Measurements on bulk PdSi (B31, Pnma) find a band gap of 0 eV (a metal, no gap). DFT (PBEsol) gives the (001) facet of MnP-type palladium monosilicide (Pnma) (d_slab = 6.1 Å) a theoretical energy gap of 0.0 eV.

SevenNet-l3i5 (machine-learned potential) predicts that FeCoSi4 (R-3m) has an elastic modulus C44 of 26.72 GPa, a ν (Hill average) of 0.450, a v_L (polycrystal) of 6.384 km/s, a polycrystalline shear wave velocity of 1.924 km/s and a Θ_D (elastic) of 278.4 K.

DFT (PBE) predicts that the (0001) facet of Sc2O3 (scandium oxide) (R-3c) (d_slab = 9.4 Å) has an ionization potential (IP) of 8.0 eV.

DFT (PBEsol) gives the (11-20) facet of CoAuTl2Al2 (R-3m) (d_slab = 4.2 Å) a theoretical energy gap of 0.0 eV.

DFT-LDA predicts that Ga substituting for Ge in KAlGeO4 (P31c) (1 in 6) has a theoretical maximum bandgap in the neighbourhood of the Fermi energy of 3.564 eV and a theoretical HOMO-LUMO gap of 0.000 eV.

LAK gives the (110) surface of HfSnO4 (I41md) (7.2 Å film) an ionization potential (IP) of 8.2 eV.

LAK predicts that In2GaSb3 (Imm2) (remark: doubtful: it includes the strain energy of another functional's geometry) has a formation enthalpy of -0.3 eV/atom.

DFT-LDA predicts that the (110) surface of zinc-blende HgSe (F-43m) (8.7 Å film) (remark: doubtful: it includes the strain energy of another functional's geometry) has a surface energy of 0.3 J/m2.

CHGNet 0.3.0 (machine-learned potential) predicts that ZnCdNi4O8 (I-4m2) has a volume of 11 Å^3/atom.

GFN1-xTB (tight binding) gives a neutral Ge interstitial (Ge_{i}) in GeSi7 (R3) (32-atom supercell) a mean density of states in a window of roughly ±0.4 eV centred on E_F of 0.301 states/eV per atom.

DFT (PBE) gives Ga substituting for Pt in orthorhombic PtSi (Pnma) (1 in 16) a mean density of states in a window of roughly ±0.4 eV centred on E_F of 0.284 states/eV per atom.

DFT (PBEsol) predicts that a neutral Cu interstitial (Cu_{i}) in WO3 (tungsten trioxide) (Cmmm) (+0.75% biaxial strain in the (110) plane, 32-atom supercell) has a maximum atomic displacement in the host lattice of 0.042 Å.